Computed values

## orthorhombic Nb2BN (Cmcm, #63)
r²SCAN results
crystal density: 7.92 g/cm3
E_compound − E_competing phases: 33 meV/atom
cohesive energy of the solid: 7.02 eV atom⁻¹
D(E_F): 0.27 per eV per atom
experimental value: density = 7.85 g/cm³ (orthorhombic, powder, X-ray density, nitrogen-deficient Nb2BN(1-x), X-ray diffraction)

## orthorhombic Sr3PtBi2 (Pnma, #62)
r2SCAN+rVV10 results
crystal density: 7.39 g/cm3
E_compound − E_competing phases: 40 meV/atom
cohesive energy of the solid: 3.86 eV atom⁻¹
D(E_F): 0.03 per eV per atom